Computed values

formula  theory  remark  result
amorphous C63Si21N16 at 2.196 g/cm³  r²SCAN+rVV10  a learned potential made the glass  Young's modulus 181 GPa; mean coordination number (MCN) 3.20; avg. bond length 1.635 Å; formation energy per atom (E_form) 0.215 eV/atom; hydrostatic pressure -3.5 GPa
a-Si0.22B0.54N0.18O0.06 (mass density 2.305 g cm⁻³)  r²SCAN+rVV10  a learned potential made the glass  Young's modulus 170 GPa; mean coordination number (MCN) 4.03; avg. bond length 1.806 Å; formation energy per atom (E_form) -0.332 eV/atom; hydrostatic pressure -2.3 GPa
amorphous Ge25In15Te33Se27  r²SCAN  a learned potential made the glass  low-frequency dielectric constant 20.4
amorphous Ga28Ge22Sb5Se45  r²SCAN+rVV10  a learned potential made the glass  material density 4.950 g/cm3; Young's modulus 41.9 GPa; mean coordination number (MCN) 3.33; avg. bond length 2.492 Å; formation energy per atom (E_form) -0.329 eV/atom
a-Ge0.33Te0.49S0.18  r²SCAN  a learned potential made the glass  low-frequency dielectric constant 21.6
a-Ge0.47Te0.17S0.36  r²SCAN with HSE06's shift  a learned potential made the glass  index of refraction (n) for 1550 nm light 3.479
amorphous Ge18S32Te32Se18  r²SCAN with HSE06's shift  a learned potential made the glass  index of refraction (n) for 1550 nm light 2.922
amorphous Zn56Si24W20 oxide  r²SCAN+rVV10  a learned potential made the glass  material density 4.938 g/cm3; Young's modulus 59.3 GPa; avg. CN of cations 4.30; avg. bond length 1.865 Å; formation energy per atom (E_form) -2.15 eV/atom